First-principles data

rutile germania (P42/mnm), substitutional Sb on the Ge site (Sb(Ge))
functional: the study of a defect (r²SCAN, against HSE06's band edges)
ΔHf of the defect at EF = E_VBM + Eg/2 in its most favorable growth limit: -0.12 eV